* Ca2Cu3Zn [R-3m]: DFT (LDA) electronic density of states near the Fermi level (within about 0.2 eV) 0.491 states/eV per atom
* rhombohedral BiFeO3 [R3c], +3.6% shear strain between [0001] and [11-20]: DFT-PBEsol magnetic moment per atom 0.00 μB per atom [observed: BiFeO3 (perovskite): saturation moment per atom = 0.01 μB (in a saturating field, 5 K, weak ferromagnetism of canted antiferromagnet, epitaxial film, SQUID magnetometry)]
* calcium dioxide (CaO2) [C2/c]: DFT-PBEsol E_f -2.05 eV/atom [observed: CaO2 (tetragonal, I4/mmm): formation enthalpy = -659 kJ/mol]
* α-PbO2-type stannic oxide [Pbcn], -2.4% [001] uniaxial strain: DFT-PBEsol strong-absorption edge at α = 10 × 10⁴ cm⁻¹ 3.484 eV, optical reflectance for 589 nm light 15.44 %, real part of the complex refractive index at 589 nm 2.284, optical extinction coefficient at a wavelength of 589 nm 0.140, real part of the complex refractive index at 193 nm 2.207, optical extinction coefficient at a wavelength of 193 nm 0.711 [observed: unstrained SnO2 (tetragonal, P42/mnm): refractive index = 1.996 (at 589 nm)]